tetragonal Cu2PSe4 [I-42m, no. 121] by r2SCAN -> EFG Vzz (Se) 41.2 ×10²¹ V/m², EFG asymmetry (Se) 0.19
monoclinic CsScP2Se4S3 [C2, no. 5] by r²SCAN+rVV10 -> EFG Vzz (Cs) 5.14 ×10²¹ V/m², EFG asymmetry (Cs) 0.66, size of the Cs NMR quadrupolar coupling CQ 0.426 MHz, highest pure quadrupole resonance frequency of cesium 0.087 MHz, EFG Vzz (Sc) -0.93 ×10²¹ V/m², EFG asymmetry (Sc) 0.73